We ran r²SCAN on triplatinum tetroxide (Pt3O4) [Pm-3n, cubic] and found that its shear modulus is 62 GPa and its Young's modulus of elasticity is 172 GPa.
When BaSn2 [P-3m1, trigonal] is calculated with r2SCAN+rVV10, the shear modulus is 23 GPa and the Young's modulus of elasticity is 57 GPa.
We ran r²SCAN on Zr3O [R-3c, rhombohedral] and found that its shear modulus is 65 GPa and its Young's modulus of elasticity is 168 GPa.
When Ba3Mn2RuO9 [R-3m, rhombohedral] is calculated with r²SCAN, the shear modulus is 59 GPa and the Young's modulus of elasticity is 151 GPa.
When TiSn5O12 [Cmmm, orthorhombic] is calculated with r²SCAN, the shear modulus is 101 GPa and the Young's modulus of elasticity is 262 GPa.
We ran GGA-PBEsol on Li2IrAl [F-43m] and found that its shear modulus is 46 GPa and its Young's modulus of elasticity is 121 GPa.
When As4S3 [R-3m] is calculated with r2SCAN+rVV10, the shear modulus is 23 GPa and the Young's modulus of elasticity is 56 GPa.
We ran r²SCAN on VAu4 [I4/m, tetragonal] and found that its shear modulus is 40 GPa and its Young's modulus of elasticity is 109 GPa.